Simulation summary

dissociation of adsorbed SiIN(CH3)2 into SiN(CH3)2* and I* on Si-terminated t-WSi2(112) (tetragonal)
functional: rev-vdW-DF2
remark: this method missed its lab check
activation barrier from the adsorbed reactant: 0.09 eV

interstitial H in non-crystalline In-Zn oxide of metal ratio In:Zn = 1:5, O–(2 In, 1 Zn) sites, mean value
functional: DFT (r2SCAN)
remark: a learned potential made the glass; not checked against measurements
energy relative to the average O site (charge +1): -0.22 eV

Ir(111) with a quarter monolayer of O adsorbed at fcc hollows in a (2×2) pattern, intact adsorbed HI, adsorption density 0.98 nm⁻²
functional: r2SCAN on r2SCAN+rVV10 geometries
remark: at best metastable, as a reacted form is lower
work function with the adsorbate: 4.98 eV

an extra Ir atom in amorphous SiO2, charge 0, mean over cells
functional: DFT (r2SCAN)
remark: a learned potential made the glass
Bader charge of Ir (at the transition state of migration): -0.04 e
net spin moment (at the transition state of migration): 1 μB
distance from Ir to its nearest atom (at the transition state of migration): 2.10 Å
strain energy of the glass (at the transition state of migration): 1.94 eV

Ge(100)-(2×1):H,OH (one of each per dimer, OH at the same end of every dimer in a row), band of the rock of CH3 bonded to N (the higher in wavenumber of 2 such; 3 modes per cell) at the reacting site after the step O-H* + Hf(NEtMe)4 → O-Hf(NEtMe)3* + HNEtMe, computational cell 1.3 nm² in area
functional: rev-vdW-DF2
remark: the product may have lower forms
harmonic wavenumber (intensity-weighted mean): 1209 cm-1

gaseous PdF4, name: palladium tetrafluoride
functional: CCSD(T)//ωB97X-D3(BJ)
remark: not checked against measurements; a ground state's spin is unsure
adiabatic ionization energy (the cation is in loosely held pieces): 13.17 eV

production of OH⁻ plus AsH by dissociative attachment of a free electron to vapor-phase AsH(OH)
functional: PBE0-D3(BJ)//ωB97X-D3(BJ)
remark: not checked against measurements
thermochemical threshold energy at 0 K: 1.64 eV

GaEt3 adsorbed on bare wurtzite ZnO(10-10), molecular adsorption, coverage 0.75 nm⁻²
functional: r2SCAN+rVV10
remark: not checked against measurements
adsorption energy (negative if bound): -2.19 eV

aqueous conversion of [NiCl3(H2O)3] (octahedral, doublet) to [NiCl3(H2O)2] (square pyramidal, doublet), water gained or lost referenced to the liquid
functional: LC-ωPBE-D3(BJ)/SMD//B3LYP-D4 with no outer waters
remark: not checked against measurements; spin-contaminated
standard Gibbs energy change at 25 °C: 11.4 kJ/mol

amorphous InGaZnO4 of low density (5.53 g/cm³), O atom (bonded to 1 Ga and 2 Zn; 3.20 Å from the defect) at an O vacancy holding two H (charge +2; as one H on metal and a hydroxyl; the missing O was bonded to 1 Ga and 2 Zn; nearest metals Ga at 2.1 Å, Zn at 2.2 Å, Zn at 2.5 Å, Zn at 3.3 Å and Ga at 3.9 Å)
functional: DFT (r2SCAN)
remark: not checked against measurements; a learned potential made the glass; without the cell's charged background, about 0.2 eV higher per unit of positive charge; with the core hole its sign may differ
initial-state O 1s binding-energy shift (relative to its element's mean in the defect-free film): -0.32 eV
initial-state O 1s binding-energy shift (relative to the same atom without the defect): 0.14 eV

a-Ta2O5 (4.7 OH/nm²), reaction O-[C4H12NSi]* + Hf(NMe2)4 → O-Hf(NMe2)3* + [C4H12NSi]NMe2 (Hf(NMe2)4 = tetrakis(dimethylamido)hafnium) at a full inhibitor layer of bis(dimethylamino)dimethylsilane (bound by SiMe2(NMe2)2 + H* → SiC4H12N* + C2H7N; 3.1 per nm²), less one molecule per cell,, surface cell area 1.27 nm², p = 10 Pa
functional: transition-state theory on r2SCAN+rVV10
remark: not checked against measurements; from a constrained structure, not a true saddle; one patch of a glass that a learned potential made; other bonds change too; the slab has a lower form; the true top may be higher; with estimated vibrations
log10 of the prefactor of the reaction from the adsorbed state in s⁻¹ (250 °C): 8.5
log10 of the rate constant of the reaction from the adsorbed state in s⁻¹ (250 °C): -6.1

NH adsorbed on hydroxylated m-HfO2(-111), 2.3 terminal + 2.3 bridging OH nm⁻², molecular adsorption, coverage 0.76 nm⁻²
functional: HSE06-D3//r2SCAN+rVV10
remark: not checked against measurements
adsorption energy (negative if bound): -2.09 eV

a-Al2O3 (7.2 OH/nm²), reaction SiMe2Cl2 → SiMe2Cl* + Cl* (SiMe2Cl2 = dichlorodimethylsilane), surface cell area 1.11 nm², p = 10 Pa
functional: transition-state theory on ωB97M-V//r2SCAN+rVV10
remark: r2SCAN+rVV10 missed its lab check on sticking probabilities; a lower path may exist; one patch of a glass that a learned potential made; the slab has a lower form; with estimated vibrations
log10 of the rate constant of the reaction from the adsorbed state in s⁻¹ (250 °C): 1.2

SiHCl2 adsorbed on Ni/Si-terminated NiSi(111)
functional: rev-vdW-DF2
net Bader charge on the adsorbate: -0.16 e
work function change on adsorption (one adsorbate per 1.16 nm²): 0.25 eV
highest harmonic wavenumber of the adsorbate: 2153 cm-1

initially clean AlN(10-10) after adsorption of 6.5 H atoms per nm², periodic surface cell, 0.93 nm² in area
functional: r2SCAN+rVV10
highest occupied level of the slab's upper half (relative to vacuum): -6.38 eV
lowest unoccupied level of the slab's upper half (relative to vacuum): -2.62 eV

amorphous In-Zn oxide (In:Zn = 1:1), O atom (bonded to 1 In and 2 Zn at 1.90 to 2.11 Å), defect-free, quenched sample 3
functional: r2SCAN with semicore states
remark: such values missed their lab check; a learned potential made the glass
quadrupole coupling C_Q of ¹⁷O: 2.20 MHz